Computed values

thermal ALD of ZrSi₂ on ZrSi₂(021) with Si termination (lattice axes c < a < b), ZrBr₄ then SiH₃N(CH₃)₂ (doses: 10 Pa for 2 s then 100 Pa for 10 s, with 5 s purges) was studied in a mean-field microkinetic model on rev-vdW-DF2 (worse than guessing on published processes) (remark: this model missed its lab check; some by-products' volatility is assumed; saturation is unsure, as dense layers rebuild the surface; no growth of ZrSi2, with solid Si3N4 favoured; that may be false, as this functional puts deposition too far uphill), where its net areal density of Si atoms added per cycle at 100 °C equals 0.00 atoms/nm² and its net areal density of Zr atoms added per cycle at 100 °C equals 0.00 atoms/nm².

Within a mean-field microkinetic model on optB88-vdW//rev-vdW-DF2 (worse than guessing on published processes), thermal ALD of TiSi2 on Si/Ti-terminated C54-TiSi2(131) (axes a < b < c) from Ti(N(CH3)2)3Cp, then SiHCl3, then H2 (doses: 10 Pa for 2 s then 100 Pa for 10 s then 100 Pa for 10 s, with 5 s purges) (remark: this model missed its lab check; the precursor already loosens a ligand as it lands; the model has no sink for the precursor's carbon, so any that stays limits growth; some by-products' volatility is assumed; saturation is unsure, as dense layers rebuild the surface; etching, with solid TiN favoured; that may be false, as this functional puts deposition too far uphill; the amount may depend on the film's assumed reach; etching may be this functional's error) is found to have a net areal density of Si atoms added per cycle at 400 °C of -9.9 atoms/nm² and a net areal density of Ti atoms added per cycle at 400 °C of -5.0 atoms/nm².